We ran r²SCAN+rVV10//rev-vdW-DF2 on the surface reaction Al(C2H5)3I_ads → Al(C2H5)2I_ads + C2H5_ads at the Al/Sc-terminated (111) surface of Al3Sc (remark: the same calculation in rev-vdW-DF2 missed its lab check; no saddle, as the path falls straight to the products) and found that its energy of the proposed path's top above the adsorbed reactant is 0.40 eV.
When an O atom (of a hydroxyl; neighbours Ga at 1.89 Å (which has 4 O), Zn at 2.00 Å (4 O), In at 2.48 Å (6 O); H at 1.017 Å; 1.02 Å from the defect) at interstitial H (charge +1; as a hydroxyl; nearest metals Zn at 2.4 Å, In at 2.6 Å, Ga at 2.6 Å, In at 2.8 Å and In at 2.9 Å) in a-InGaZnO4 cooled at a rate of 270 × 10¹² K/s is calculated with LAK on r²SCAN geometries (remark: such values missed their lab check; a learned potential made the glass), the quadrupole coupling C_Q of ¹⁷O is -4.47 MHz and the field-gradient asymmetry η is 0.69.
When the point defect W(Mg) in rutile MgF2 (under the most favourable growth conditions for the dopant, Δμ_W = 0 eV and Δμ_Mg = -4.76 eV relative to the elemental phases) is calculated with r²SCAN with HSE06 band edges (remark: not checked against measurements), the formation energy with Fermi level at valence band top (charge +1) is -3.20 eV, the formation energy with Fermi level at valence band top (charge 0) is 4.43 eV, the formation energy with Fermi level at valence band top (charge -1) is 13.85 eV, the formation energy with Fermi level at valence band top (charge -2) is 22.77 eV and the formation energy with Fermi level in mid gap is 1.53 eV.
When polar orthorhombic (Pca21) Hf0.5Zr0.5O2 with Lu on 12.5% of the cation sites and Ta on 12.5% of the cation sites (cell and ions relaxed to zero stress, single Hf12Zr12Lu4Ta4O64 SQS cell) is calculated with hybrid DFT (HSE06) (remark: not checked against measurements), the theoretical band gap (counting any defect levels) is 5.2 eV.
We ran rev-vdW-DF2 with HSE06 band edges on interstitial O in 2H-MoS2 (P63/mmc) (with the pure elements as reservoirs) (remark: a lower state may be missing; not checked against measurements) and found that its formation energy with Fermi level in mid gap is -0.20 eV and its most stable charge with Fermi level in mid gap is 0.00 e.
When Pca2₁ Hf0.5Zr0.5O2 with 12.5% Sb on cation sites, compensated by vacancies on 3.12% of O sites (cell and ions relaxed to zero stress, single Hf14Zr14Sb4O62 SQS cell) is calculated with hybrid DFT (HSE06) (remark: not checked against measurements; uncertain, as one strain is very soft), the Hill bulk modulus is 147 GPa and the Hill shear modulus is 74 GPa.
When bcc Mo(100) under a thin melt-quenched Ta layer (30×10¹⁴ atoms/cm² in the layer, 2-sample average, 159 Å² lateral cell) is calculated with PBEsol + Boltzmann transport (remark: the same calculation in r2SCAN missed its lab check; a learned potential made the layer; the bare face reconstructs in this cell; so thin a layer can crystallize, which makes the result depend on the cell), the diffuseness 1 - p of electron scattering (share of drift momentum lost, 0 if specular) is 0.695 and the added resistivity times thickness per surface of a thick film is 8.51 μΩ cm nm.
We ran r²SCAN+rVV10 on wurtzite AlN with Sc on 16.7% of the cation sites, with the dopants confined to every second basal plane (stress-free, Al40Sc8N48 cell, uniform polarization reversal through the layered hexagonal structure) and found that its volume per cation site (at the transition state) is 20.81 Å³, its c/a ratio (at the transition state) is 1.295 and its theoretical band gap (at the transition state) is 3.0 eV.
We ran DFT (r2SCAN) on an unsupported nanowire of diameter 0.61 nm with its axis along [2-1-10], made of TaN (#187) (8 atoms/cell, cell formula Ta4N4, 300 K, I ∥ wire axis) (remark: not checked against measurements; magnetic here, unlike the bulk, perhaps spuriously) and found that its ballistic conductance (Fermi level shifted by -0.2 eV) is 1.78 G₀, its ballistic conductance (Fermi level shifted by -0.1 eV) is 2.92 G₀, its ballistic conductance (Fermi level shifted by +0.1 eV) is 2.97 G₀ and its ballistic conductance (Fermi level shifted by +0.2 eV) is 2.42 G₀.
We ran HSE06-D3(BJ)//r²SCAN+rVV10 on the etch step (*O)2SiF2 + HF(g) → (*O)SiF3 + *OH (HF breaking the Si-O back bond; once the site has reacted with 1 HF) on amorphous SiO2 with 1.4 free OH per nm² (at the Si that starts bonded to F at 1.58, F at 1.58, O at 1.59 and O at 1.60 Å, whose 1.60 Å bond breaks, 1.45 nm² cell) (remark: not checked against measurements; one patch of a glass that a learned potential made; one site of one small amorphous model; the surface is metastable, as it has a lower form) and found that its adsorption energy before reaction (negative if bound) is -0.41 eV, its reaction energy (from the separated reactants to the product) is -0.33 eV and its reaction energy (from the separated reactants to the product, at the best site found) is -0.55 eV.
When P-substituted 3C-SiC (F-43m) at a doping level of 3.0×10²¹ atoms/cm³ (6.25% of C lattice positions) (neutral dopants in a periodic supercell, undoped r2SCAN lattice parameters, without SOC) is calculated with DFT (r2SCAN) (remark: the same calculation in HSE06 missed its lab check; the Fermi level is uncertain), the Fermi level above the valence band edge is 2.394 eV.
When an inhibitor layer of butylphosphonic acid (bound by BuPO3H2 + OH* → PC4H10O3* + H2O) on a-Al2O3 with a surface OH coverage of 7.2 per nm² (1.11 nm² surface unit cell) is calculated with rev-vdW-DF2//r²SCAN+rVV10 (remark: r2SCAN+rVV10 missed its lab check on layers' densities and losses; one patch of a glass that a learned potential made; the slab has a lower form), the saturation coverage (until sites run out or further molecules gain over 1.2 eV less than the first) is 5.4 molecules per nm².